Simulation summary

Fe<sub>3</sub>CoSi<sub>4</sub> (space group P2<sub>1</sub>, No. 4), double counting: fixed, bands: r2scan, kelvin: 600 | r2SCAN+DMFT at 600 K with a fixed double counting (remark: with mostly assumed scattering) | paramagnet's electronic thermal conductivity at 600 K by DMFT: 3.6 W/(m K)
Mg<sub>4</sub>Hg<sub>2</sub>CdGa (space group I4/mcm, No. 140) | r2SCAN, from the optical spectrum | plasma energy of the free electrons: 6.20 eV
Cu<sub>3</sub>TaTe<sub>4</sub> (space group P-43m, No. 215) | r2SCAN | density: 6.91 g/cm³ | energy above competing phases: -91 meV/atom | cohesive energy: 3.92 eV/atom
Sc<sub>6</sub>MoO<sub>12</sub> (space group R-3, No. 148) | r2SCAN | energy of formation: -3.49 eV per atom
RbGe (space group P-43n, No. 218), (111) face | r2SCAN+rVV10 (remark: may be polar) | surface energy: 0.47 J/m²
Lu<sub>2</sub>WO<sub>6</sub> (space group C2/c, No. 15), temperature: 300 | Boltzmann equation in PET-MAD, on a structure that the potential relaxed and DFT didn't | mean lattice thermal conductivity at 300 K by the Boltzmann equation in a learned potential: 1.48 W/(m K) | lattice thermal conductivity in its best direction at 300 K by the Boltzmann equation in a learned potential: 1.88 W/(m K) | lattice thermal conductivity in its worst direction at 300 K by the Boltzmann equation in a learned potential: 1.27 W/(m K) | ratio of the best direction's lattice thermal conductivity to the worst's at 300 K by the Boltzmann equation in a learned potential: 1.48 | mean lattice thermal conductivity with one isotope of each element at 300 K by the Boltzmann equation in a learned potential: 1.49 W/(m K) | mean width of the phonons, as a share of their frequency, at 300 K by the Boltzmann equation in a learned potential: 4.08 %
CdO<sub>2</sub> (space group Pnnm, No. 58) | LDA | net moment: 0.00 μB per atom
PbLa<sub>2</sub>Ti<sub>4</sub>O<sub>12</sub> (space group I4/mmm, No. 139) | HSE06 | calculated band gap: 3.12 eV
LaB (space group Cmcm, No. 63) | r2SCAN+rVV10 | net moment: 0.00 μB per atom
GaBi (space group Pbcm, No. 57) | r2SCAN+rVV10 | energy of formation: 0.03 eV per atom
RbCuO (space group I4/mmm, No. 139), temperature: 300 | r2SCAN+U | lattice thermal conductivity in its best direction at 300 K by the Boltzmann equation in r2SCAN+U: 2.06 W/(m K) | mean lattice thermal conductivity with one isotope of each element at 300 K by the Boltzmann equation in r2SCAN+U: 1.96 W/(m K) | share of the heat-carrying phonons' scattering that is by four-phonon collisions at 300 K by the Boltzmann equation in r2SCAN+U: 11.2 % | free path beyond which half of the heat is carried at 300 K by the Boltzmann equation in r2SCAN+U: 17.0 nm | lattice thermal conductivity along a at 300 K by the Boltzmann equation in r2SCAN+U: 1.91 W/(m K) | lattice thermal conductivity along b at 300 K by the Boltzmann equation in r2SCAN+U: 1.91 W/(m K)
KCuO<sub>2</sub> (space group Cmcm, No. 63), temperature: 300, mass of: K, mass: 10.0 | Boltzmann equation in r2SCAN+U, with K's mass set to 10 | share of the lattice thermal conductivity that is tunnelling between modes at 300 K by the Boltzmann equation in r2SCAN+U, with one element's mass changed: 3.25 % | share of the heat-carrying phonons' scattering that is by four-phonon collisions at 300 K by the Boltzmann equation in r2SCAN+U, with one element's mass changed: 16.2 % | free path beyond which half of the heat is carried at 300 K by the Boltzmann equation in r2SCAN+U, with one element's mass changed: 16.2 nm | lattice thermal conductivity along a at 300 K by the Boltzmann equation in r2SCAN+U, with one element's mass changed: 2.46 W/(m K) | lattice thermal conductivity along b at 300 K by the Boltzmann equation in r2SCAN+U, with one element's mass changed: 4.19 W/(m K) | lattice thermal conductivity along c at 300 K by the Boltzmann equation in r2SCAN+U, with one element's mass changed: 18.56 W/(m K)